First-principles data

[LC-ωPBE-D3(BJ)/SMD//B3LYP-D4] aqueous cleavage of the Si-O bond of Si(OH)2-O in the ring Si(OH)2O(SiH2O) (a cluster model of strained SiO2) by HF with H3O⁺, with 3 extra water molecules treated explicitly, 1 mol L⁻¹ preassembled etchant, via an associative pathway (remark: this method missed its lab check): Gibbs free energy of the reactant complex relative to the separated reactants at 25 °C = 30.9 kJ/mol, G(TS1) − ΣG(isolated reactants) at 25 °C (Si–F bond formation and 2 H transfers) = 38.6 kJ/mol, ΔG(INT) vs. separated reactants (adduct, 25 °C) = -10.4 kJ/mol, free energy of the product complex with respect to the isolated reactants at 25 °C = -90.8 kJ/mol
[LC-ωPBE-D3(BJ)/SMD//B3LYP-D4] aqueous cleavage of the Si-O bond of Si(CH=CH2)(OH)2-OSiH3 (a cluster model of a low-k film or a silane's monolayer) by acid hydrolysis with H3O⁺, 3 additional explicit water molecules, 1 M etchant, associative mechanism (remark: this method missed its lab check; probably too high, as the hydronium must stay beside the bond): Gibbs free energy of the reactant complex relative to the separated reactants at 25 °C = 35.9 kJ/mol, G(TS1) − ΣG(isolated reactants) at 25 °C (Si–O bond formation and 2 H transfers) = 86.3 kJ/mol, ΔG(INT) vs. separated reactants (adduct, 25 °C) = 83.6 kJ/mol, free energy of the product complex with respect to the isolated reactants at 25 °C = 50.4 kJ/mol
[LC-ωPBE-D3(BJ)/SMD//B3LYP-D4] the aqueous cleavage of the Si-C bond of SiF3-CH(SiH3)2 (a cluster model of SiC or SiCO) by HF, 3 further explicit waters, etchant at 1 mol/L, associative path (remark: this method missed its lab check): Gibbs free energy of the reactant complex relative to the separated reactants at 25 °C = 29.6 kJ/mol, ΔG‡(TS1) vs. separated reactants (Si–F formation + H transfer, 25 °C) = 32.8 kJ/mol, ΔG(INT) vs. separated reactants (adduct, 25 °C) = 8.4 kJ/mol, Gibbs energy of the second transition state relative to the separated reactants (Si-O forms, Si-C breaks and 2 H transfers, 25 °C) = 148.8 kJ/mol, free energy of the product complex with respect to the isolated reactants at 25 °C = -59.9 kJ/mol
[DLPNO-CCSD(T)/CBS//B3LYP-D4 plus ωB97M-V/SMD solvation] silicon–chlorine bond cleavage in SiH3-Cl by HF under aqueous conditions, 3 additional explicit water molecules, 1 M etchant, associative mechanism (remark: this method missed its lab check): Gibbs free energy of the reactant complex relative to the separated reactants at 25 °C = 27.9 kJ/mol, G(TS1) − ΣG(isolated reactants) at 25 °C (Si–F bond formation and 2 H transfers) = 35.3 kJ/mol, ΔG(INT) vs. separated reactants (adduct, 25 °C) = 20.3 kJ/mol, free energy of the product complex with respect to the isolated reactants at 25 °C = -2.0 kJ/mol
[ωB97M-V/SMD//B3LYP-D4] the aqueous cleavage of the Si-O bond of Si(OH)F2-OSiH3 (a cluster model of SiO2) by water (helped by acetic acid), 3 further explicit waters, etchant at 1 mol/L, associative path (remark: this method missed its lab check): Gibbs free energy of the reactant complex relative to the separated reactants at 25 °C = 14.0 kJ/mol, Gibbs free energy of the first transition state (Si-O bond formation) relative to the separated reactants at 25 °C = 30.4 kJ/mol, ΔG for forming the first intermediate, an adduct, from the separate reactants at 25 °C = 16.7 kJ/mol, G(TS2, 2 H transfers) − G(separated reactants) at 25 °C = 33.0 kJ/mol, free energy of intermediate 2 (an adduct) with respect to the isolated reactants at 25 °C = 26.7 kJ/mol, G_rel of the 3rd TS (H transfer, T = 25 °C, zero at separated reactants) = 39.6 kJ/mol
[PBE0-D3(BJ)/SMD//B3LYP-D4] the aqueous cleavage of the Zn-O bond of Zn(OH)(H2O)2-OIn(OH)2(H2O) (a cluster model of an oxide of In, Ga, Zn or Sn, such as IGZO or ITO) by oxalic acid, 3 further explicit waters, etchant at 1 mol/L, a path on which the metal first binds the new group (remark: this method missed its lab check; includes the metal's uptake of water; the metal may hold too few waters; forms with a further bridge, which can be much lower, were left out): Gibbs free energy of the reactant complex relative to the separated reactants at 25 °C = -59.2 kJ/mol, Gibbs free energy of the first transition state (Zn-O bond formation) relative to the separated reactants at 25 °C = -52.7 kJ/mol, free-energy difference at 25 °C (first intermediate, with the bond intact and a non-water entering group attached to the metal, minus separated reactants) = -68.8 kJ/mol, Gibbs energy of the 2nd intermediate with respect to the infinitely separated reactants at 25 °C (bond retained, new group other than water coordinated to the metal) = -97.2 kJ/mol, free energy of the product complex with respect to the isolated reactants at 25 °C = -73.7 kJ/mol
[ωB97M-V/C-PCM//B3LYP-D4] aqueous cleavage of the Si-O bond of Si(OH)2-O in the ring Si(OH)2O(SiH2O)4 (a cluster model of SiO2) by OH⁻, 3 additional explicit water molecules, 1 M etchant, associative mechanism (remark: this method missed its lab check): Gibbs free energy of the reactant complex relative to the separated reactants at 25 °C = -27.3 kJ/mol, ΔG‡(TS1) vs. separated reactants (Si–O formation + H transfer, 25 °C) = 29.6 kJ/mol, ΔG(INT) vs. separated reactants (adduct, 25 °C) = -11.9 kJ/mol, ΔG‡(TS2) with respect to the separated reactants for Si–O bond scission at 25 °C = 17.2 kJ/mol, free energy of the product complex with respect to the isolated reactants at 25 °C = -33.3 kJ/mol
[ωB97M-V/C-PCM//B3LYP-D4] F⁻-induced rupture of the Si–Si bond in the model silicon cluster Si(SiH3)2(OH)-SiH3 in water with NH4⁺ present, with 3 extra water molecules treated explicitly, 1 mol L⁻¹ preassembled etchant, via an associative pathway (remark: this method missed its lab check): Gibbs free energy of the reactant complex relative to the separated reactants at 25 °C = 18.9 kJ/mol, Gibbs free energy of the first transition state (Si-F bond formation) relative to the separated reactants at 25 °C = 44.3 kJ/mol, ΔG for forming the first intermediate, an adduct, from the separate reactants at 25 °C = 34.3 kJ/mol, Gibbs energy of the 2nd intermediate with respect to the infinitely separated reactants at 25 °C (bond ruptured, new group attached to the centre) = 62.8 kJ/mol, free energy of the product complex with respect to the isolated reactants at 25 °C = -61.7 kJ/mol
[LC-ωPBE-D3(BJ)/SMD//B3LYP-D4] cleavage of the Hf–O bond by aqueous Cl⁻ in the Hf(OH)3-OHf(OH)3 cluster model of HfO2, plus 3 explicit H2O, etchant conc. 1 M, route beginning with attachment of the incoming group to the metal (remark: this method missed its lab check; includes the metal's uptake of water; the metal may hold too few waters; forms with a further bridge, which can be much lower, were left out): Gibbs free energy of the reactant complex relative to the separated reactants at 25 °C = -81.6 kJ/mol, Gibbs free energy of the first transition state (Hf-Cl bond formation) relative to the separated reactants at 25 °C = -56.4 kJ/mol, free energy at 25 °C of the intermediate with the bond unbroken and a new non-aqua ligand on the metal centre, relative to the isolated reactants = -104.4 kJ/mol, ΔG‡(TS2) with respect to the separated reactants for Hf–O bond scission at 25 °C = -39.6 kJ/mol, free energy of the product complex with respect to the isolated reactants at 25 °C = -49.5 kJ/mol
[ωB97M-V/C-PCM//B3LYP-D4] Si–Cl bond cleavage in Si(OH)3-Cl by OH⁻ in aqueous solution, explicit solvation by 3 extra waters, 1 molar etchant, direct channel, not via an adduct (remark: this method missed its lab check): Gibbs free energy of the reactant complex relative to the separated reactants at 25 °C = -37.5 kJ/mol, free-energy barrier from the separated reactants at 25 °C for forming Si–O and breaking Si–Cl with 2 H transfers = 2.0 kJ/mol, free energy of the product complex with respect to the isolated reactants at 25 °C = -133.4 kJ/mol
[LC-ωPBE-D3(BJ)/SMD//B3LYP-D4] the aqueous cleavage of the Si-C bond of Si(OH)3-CH2Cl (a cluster model of a low-k film, as made or after a plasma) by HF, 3 further explicit waters, etchant at 1 mol/L, associative path (remark: this method missed its lab check): Gibbs free energy of the reactant complex relative to the separated reactants at 25 °C = 17.0 kJ/mol, G(TS1) − ΣG(isolated reactants) at 25 °C (Si–F bond formation and 2 H transfers) = 58.5 kJ/mol, ΔG(INT) vs. separated reactants (adduct, 25 °C) = 44.1 kJ/mol, relative Gibbs energy of TS2 at 25 °C (Si-C cleavage and 2 H transfers, separated reactants = 0) = 161.9 kJ/mol, free energy of the product complex with respect to the isolated reactants at 25 °C = -96.7 kJ/mol
[ωB97M-V/SMD//B3LYP-D4] the aqueous cleavage of the Si-O bond of Si(OSiH3)(OH)2-OSiH3 (a cluster model of SiO2) by HF, 4 further explicit waters, etchant at 1 mol/L, associative path (remark: this method missed its lab check): Gibbs free energy of the reactant complex relative to the separated reactants at 25 °C = 20.2 kJ/mol, Gibbs free energy of the first transition state (Si-F bond formation) relative to the separated reactants at 25 °C = 59.5 kJ/mol, ΔG for forming the first intermediate, an adduct, from the separate reactants at 25 °C = 41.9 kJ/mol, free energy of intermediate 2 (an adduct) with respect to the isolated reactants at 25 °C = 45.2 kJ/mol, Gibbs energy ΔG at 25 °C of the third intermediate (an adduct) referenced to infinitely separated reactants = 43.6 kJ/mol, free energy of the product complex with respect to the isolated reactants at 25 °C = 17.0 kJ/mol
[ωB97M-V/C-PCM//B3LYP-D4] Si-O bond breaking by H2O in the water-solvated SiF3-OSi(OSiH3)3 cluster model of SiO2, in neat water with 3 additional explicit waters, associative route (remark: this method missed its lab check): Gibbs free energy of the reactant complex relative to the separated reactants at 25 °C = 16.5 kJ/mol, Gibbs free energy of the first transition state (Si-O bond formation) relative to the separated reactants at 25 °C = 29.8 kJ/mol, ΔG for forming the first intermediate, an adduct, from the separate reactants at 25 °C = 6.0 kJ/mol, free energy of the hydrogen-transfer transition state TS2 with respect to the isolated reactants at 25 °C = 14.5 kJ/mol, free energy of intermediate 2 (an adduct) with respect to the isolated reactants at 25 °C = 13.8 kJ/mol, G_rel of the 3rd TS (H transfer, T = 25 °C, zero at separated reactants) = 31.2 kJ/mol
[LC-ωPBE-D3(BJ)/SMD//B3LYP-D4] aqueous cleavage of the Ge-O bond of Ge(OH)3-OSiH3 (a cluster model of SiGe's oxide) by water (helped by NH3), 3 additional explicit water molecules, 1 M etchant, associative mechanism (remark: this method missed its lab check): Gibbs free energy of the reactant complex relative to the separated reactants at 25 °C = 26.2 kJ/mol, ΔG‡(TS1) vs. separated reactants (Ge–O formation + H transfer, 25 °C) = 33.2 kJ/mol, ΔG(INT) vs. separated reactants (adduct, 25 °C) = 12.4 kJ/mol, ΔG‡(TS2) with respect to the separated reactants for Ge–O bond scission at 25 °C = 42.5 kJ/mol, free energy of the product complex with respect to the isolated reactants at 25 °C = 19.2 kJ/mol
[LC-ωPBE-D3(BJ)/SMD//B3LYP-D4] aqueous cleavage of the Si-O bond of Si(CH3)3-OSiH3 (a cluster model of a low-k organosilicate) by water (helped by NH4⁺), explicit solvation by 3 extra waters, 1 molar etchant, direct channel, not via an adduct (remark: this method missed its lab check): Gibbs free energy of the reactant complex relative to the separated reactants at 25 °C = 27.9 kJ/mol, Gibbs energy of the transition state relative to the separated reactants (Si-O forms, Si-O breaks and H transfer, 25 °C) = 122.2 kJ/mol, free energy of the product complex with respect to the isolated reactants at 25 °C = 39.0 kJ/mol
[PBE0-D3(BJ)/SMD//B3LYP-D4] the aqueous cleavage of the Si-O bond of Si(OSiH3)2F-OSiH3 (a cluster model of SiO2) by NH2O⁻, 3 further explicit waters, etchant at 1 mol/L, associative path (remark: this method missed its lab check): Gibbs free energy of the reactant complex relative to the separated reactants at 25 °C = 29.0 kJ/mol, ΔG‡(TS1) vs. separated reactants (Si–O formation + H transfer, 25 °C) = 47.5 kJ/mol, ΔG for forming the first intermediate, an adduct, from the separate reactants at 25 °C = -26.0 kJ/mol, ΔG of TS2 vs. separated reactants (Si–O formation, 25 °C) = 18.4 kJ/mol, free energy of intermediate 2 (an adduct) with respect to the isolated reactants at 25 °C = 1.9 kJ/mol, Gibbs free energy change from the isolated reactants to transition state 3 (silicon–oxygen bond scission) at 25 °C = 30.4 kJ/mol
[LC-ωPBE-D3(BJ)/SMD//B3LYP-D4] reaction of the F⁻ anion with the silicon nitride model compound Si(NH2)(OH)2-N(SiH3)2 to break the Si–N bond under aqueous conditions, 3 additional explicit water molecules, 1 M etchant, associative mechanism (remark: this method missed its lab check): Gibbs free energy of the reactant complex relative to the separated reactants at 25 °C = 24.1 kJ/mol, Gibbs free energy of the first transition state (Si-F bond formation) relative to the separated reactants at 25 °C = 49.4 kJ/mol, ΔG(INT) vs. separated reactants (adduct, 25 °C) = 40.5 kJ/mol, ΔG‡(TS2) with respect to the separated reactants for Si–N bond scission at 25 °C = 93.2 kJ/mol, free energy of the product complex with respect to the isolated reactants at 25 °C = -2.6 kJ/mol
[DLPNO-CCSD(T)/CBS//B3LYP-D4 plus ωB97M-V/SMD solvation] Si–H bond-breaking reaction of the model silicon cluster Si(SiH3)3-H with OH⁻ in water, 3 additional explicit water molecules, 1 M etchant, associative mechanism (remark: this method missed its lab check): Gibbs free energy of the reactant complex relative to the separated reactants at 25 °C = 37.1 kJ/mol, Gibbs free energy of the first transition state (Si-O bond formation) relative to the separated reactants at 25 °C = 59.1 kJ/mol, ΔG(INT) vs. separated reactants (adduct, 25 °C) = 43.5 kJ/mol, G_rel of the second TS (Si–H bond rupture with H transfer, 25 °C, zero at the isolated reactants) = 88.3 kJ/mol, free energy of the product complex with respect to the isolated reactants at 25 °C = -52.4 kJ/mol
[ωB97M-V/C-PCM//B3LYP-D4] the aqueous cleavage of the Si-N bond of Si(OSiH3)(NH2)2-NHSiH3 (a cluster model of silicon oxynitride) by F⁻, 3 further explicit waters, etchant at 1 mol/L, associative path (remark: this method missed its lab check): Gibbs free energy of the reactant complex relative to the separated reactants at 25 °C = 33.6 kJ/mol, Gibbs free energy of the first transition state (Si-F bond formation) relative to the separated reactants at 25 °C = 54.9 kJ/mol, ΔG for forming the first intermediate, an adduct, from the separate reactants at 25 °C = 27.4 kJ/mol, free energy of intermediate 2 (an adduct) with respect to the isolated reactants at 25 °C = 71.8 kJ/mol, Gibbs free energy change from the isolated reactants to transition state 3 (silicon–nitrogen bond scission) at 25 °C = 78.7 kJ/mol, free energy of the product complex with respect to the isolated reactants at 25 °C = 11.8 kJ/mol
[r2SCAN-D4/SMD//B3LYP-D4] cleavage of the Ge–S bond by HBr in water for the GeH2(OH)-SGeH3 cluster model of GeS2, with 3 extra waters treated explicitly, 1 mol L⁻¹ preassembled etchant, direct pathway involving no adduct (remark: this method missed its lab check): Gibbs free energy of the reactant complex relative to the separated reactants at 25 °C = 10.6 kJ/mol, Gibbs free energy of the transition state (Ge–Br formation, Ge–S cleavage and H transfer) relative to the separated reactants at 25 °C = 66.5 kJ/mol, free energy of the product complex with respect to the isolated reactants at 25 °C = 41.4 kJ/mol
[ωB97M-V/SMD//B3LYP-D4] aqueous-phase scission of the indium–oxygen bond in InF2(H2O)-OIn(OH)2(H2O) (a molecular model for In2O3) by the OH⁻ ion, hydrolysis reaction, 3 additional explicit waters, etchant concentration 1 mol/L (remark: this method missed its lab check; includes the metal's uptake of water; the metal may hold too few waters; forms with a further bridge, which can be much lower, were left out): Gibbs free energy of the reactant complex relative to the separated reactants at 25 °C = -97.4 kJ/mol, Gibbs energy of the activated complex for indium–oxygen bond rupture minus that of the isolated reactants at 25 °C = -53.2 kJ/mol, free energy of the product complex with respect to the isolated reactants at 25 °C = -61.1 kJ/mol
[ωB97M-V/SMD//B3LYP-D4] the aqueous cleavage of the Si-N bond of Si(NH2)3-N(SiH3)2 (a cluster model of silicon nitride) by H3PO4 with H3O⁺, 3 further explicit waters, etchant at 1 mol/L, its parts already together, associative path (remark: this method missed its lab check): Gibbs free energy of the reactant complex relative to the separated reactants at 25 °C = -31.8 kJ/mol, Gibbs free energy of the first transition state (Si-O bond formation) relative to the separated reactants at 25 °C = -18.2 kJ/mol, ΔG for forming the first intermediate, an adduct, from the separate reactants at 25 °C = -95.8 kJ/mol, free energy of intermediate 2 (an adduct) with respect to the isolated reactants at 25 °C = -75.9 kJ/mol, Gibbs energy ΔG of transition state 3 (silicon–oxygen bond formation) at 25 °C with respect to the reactants at infinite separation = -70.1 kJ/mol, Gibbs energy ΔG at 25 °C of the third intermediate (an adduct) referenced to infinitely separated reactants = -110.8 kJ/mol
[PBE0-D3(BJ)/SMD//B3LYP-D4] HF-promoted aqueous Si–Cl hydrolysis in Si(SiH3)3–Cl (a model cluster for Si after halogen etching), 3 additional explicit water molecules, 1 M etchant, associative mechanism (remark: this method missed its lab check): Gibbs free energy of the reactant complex relative to the separated reactants at 25 °C = 31.4 kJ/mol, ΔG(INT) vs. separated reactants (adduct, 25 °C) = 35.1 kJ/mol, ΔG(separated reactants → TS2) for Si–Cl bond cleavage with transfer of hydrogen at 25 °C = 37.2 kJ/mol, free energy of the product complex with respect to the isolated reactants at 25 °C = 18.0 kJ/mol
[PBE0-D3(BJ)/SMD//B3LYP-D4] Si-N bond scission by aqueous H3PO4 in Si(NHSiH3)(OH)2-NHSiH3 (a model cluster for Si3N4), 3 additional explicit water molecules, 1 M etchant, associative mechanism (remark: this method missed its lab check): Gibbs free energy of the reactant complex relative to the separated reactants at 25 °C = 13.3 kJ/mol, Gibbs free energy of the first transition state (Si-O bond formation) relative to the separated reactants at 25 °C = 41.2 kJ/mol, ΔG(INT) vs. separated reactants (adduct, 25 °C) = 2.6 kJ/mol, ΔG‡(TS2) with respect to the separated reactants for Si–N bond scission at 25 °C = 18.2 kJ/mol, free energy of the product complex with respect to the isolated reactants at 25 °C = -41.9 kJ/mol
[PBE0-D3(BJ)/SMD//B3LYP-D4] aqueous cleavage of the Ge-Ge bond of GeH2(GeH3)-GeH3 (a cluster model of germanium) by two HF, with 3 extra waters treated explicitly, 1 mol L⁻¹ preassembled etchant, direct pathway involving no adduct (remark: this method missed its lab check): Gibbs free energy of the reactant complex relative to the separated reactants at 25 °C = 30.6 kJ/mol, relative free energy of the TS (Ge-F formation, Ge-Ge cleavage and 5 H transfers, separated reactants = 0, 25 °C) = 166.8 kJ/mol, free energy of the product complex with respect to the isolated reactants at 25 °C = 51.5 kJ/mol
[ωB97M-V/C-PCM//B3LYP-D4] aqueous-phase reaction of NH2O⁻ with Si(SiH3)(OH)2-SiH3 (Si cluster model) that breaks the Si-Si bond, 3 additional explicit water molecules, 1 M etchant, associative mechanism (remark: this method missed its lab check): Gibbs free energy of the reactant complex relative to the separated reactants at 25 °C = -36.1 kJ/mol, Gibbs free energy of the first transition state (Si-O bond formation) relative to the separated reactants at 25 °C = 3.4 kJ/mol, ΔG for forming the first intermediate, an adduct, from the separate reactants at 25 °C = -13.4 kJ/mol, free energy of the second transition state (Si–Si bond breaking) with respect to the isolated reactants at 25 °C = -15.9 kJ/mol, Gibbs energy of the 2nd intermediate with respect to the infinitely separated reactants at 25 °C (bond ruptured, new group attached to the centre) = -34.0 kJ/mol, G_rel of the 3rd TS (H transfer, T = 25 °C, zero at separated reactants) = -27.8 kJ/mol
[PBE0-D3(BJ)/SMD//B3LYP-D4] the aqueous cleavage of the Si-O bond of SiF2-O in the ring SiF2O(SiH2O) (a cluster model of strained SiO2) by OH⁻, 3 further explicit waters, etchant at 1 mol/L, associative path (remark: this method missed its lab check): Gibbs free energy of the reactant complex relative to the separated reactants at 25 °C = 37.0 kJ/mol, ΔG(INT) vs. separated reactants (adduct, 25 °C) = -114.6 kJ/mol, ΔG‡(TS2) with respect to the separated reactants for Si–O bond scission at 25 °C = -108.9 kJ/mol, free energy of the product complex with respect to the isolated reactants at 25 °C = -168.3 kJ/mol
[PBE0-D3(BJ)/SMD//B3LYP-D4] the aqueous cleavage of the Si-Si bond of SiH(SiH3)2-SiH3 (a cluster model of silicon) by H2F3⁻, 3 further explicit waters, etchant at 1 mol/L, associative path (remark: this method missed its lab check): Gibbs free energy of the reactant complex relative to the separated reactants at 25 °C = 32.4 kJ/mol, G(TS1) − ΣG(isolated reactants) at 25 °C (Si–F bond formation and 3 H transfers) = 78.7 kJ/mol, ΔG(INT) vs. separated reactants (adduct, 25 °C) = 73.6 kJ/mol, ΔG(TS2) vs. separated reactants (Si–Si cleavage, 2 H transfers, 25 °C) = 119.7 kJ/mol, free energy of the product complex with respect to the isolated reactants at 25 °C = -11.4 kJ/mol
[ωB97M-V/SMD//B3LYP-D4] aqueous cleavage of the Si-O bond of Si(OH)-O at a corner of the prism Si6O9, on the edge between its two triangles, whose other corners bear H (a cluster model of SiO2) by OH⁻, 3 additional explicit water molecules, 1 M etchant, associative mechanism (remark: this method missed its lab check): Gibbs free energy of the reactant complex relative to the separated reactants at 25 °C = -30.2 kJ/mol, ΔG‡(TS1) vs. separated reactants (Si–O formation + H transfer, 25 °C) = 37.0 kJ/mol, ΔG(INT) vs. separated reactants (adduct, 25 °C) = -12.3 kJ/mol, ΔG‡(TS2) with respect to the separated reactants for Si–O bond scission at 25 °C = 21.0 kJ/mol, free energy of the product complex with respect to the isolated reactants at 25 °C = -33.4 kJ/mol
[ωB97M-V/SMD//B3LYP-D4] Si-H bond cleavage in Si(GeH3)(SiH3)2-H (SiGe cluster model) by aqueous HF2⁻, explicit solvation by 3 extra waters, 1 molar etchant, direct channel, not via an adduct (remark: this method missed its lab check): Gibbs free energy of the reactant complex relative to the separated reactants at 25 °C = 31.4 kJ/mol, ΔGTS relative to the free reactants at 25 °C (Si–F formed, Si–H broken, H transferred) = 77.0 kJ/mol, free energy of the product complex with respect to the isolated reactants at 25 °C = -36.2 kJ/mol
[PBE0-D3(BJ)/SMD//B3LYP-D4] the aqueous cleavage of the Si-N bond of Si(OH)3-N(SiH3)2 (a cluster model of silicon nitride) by OH⁻, 3 further explicit waters, etchant at 1 mol/L, associative path (remark: this method missed its lab check): Gibbs free energy of the reactant complex relative to the separated reactants at 25 °C = -21.7 kJ/mol, ΔG‡(TS1) vs. separated reactants (Si–O formation + H transfer, 25 °C) = 50.8 kJ/mol, ΔG(INT) vs. separated reactants (adduct, 25 °C) = 21.7 kJ/mol, ΔG(separated reactants → TS2) for Si–N bond cleavage with transfer of hydrogen at 25 °C = 53.8 kJ/mol, free energy of the product complex with respect to the isolated reactants at 25 °C = -35.5 kJ/mol
[PBE0-D3(BJ)/SMD//B3LYP-D4] aqueous-phase reaction of HF2⁻ with SiH2(OH)-SiH2SiH3 (Si cluster model) that breaks the Si-Si bond, 3 additional explicit water molecules, 1 M etchant, associative mechanism (remark: this method missed its lab check): Gibbs free energy of the reactant complex relative to the separated reactants at 25 °C = 17.8 kJ/mol, Gibbs free energy of the first transition state (Si-F bond formation) relative to the separated reactants at 25 °C = 53.6 kJ/mol, ΔG for forming the first intermediate, an adduct, from the separate reactants at 25 °C = 35.0 kJ/mol, free energy of the second transition state (Si–Si bond breaking) with respect to the isolated reactants at 25 °C = 57.9 kJ/mol, Gibbs energy of the 2nd intermediate with respect to the infinitely separated reactants at 25 °C (bond ruptured, new group attached to the centre) = 44.0 kJ/mol, G_rel of the 3rd TS (2 H transfers, T = 25 °C, separated reactants as reference) = 47.7 kJ/mol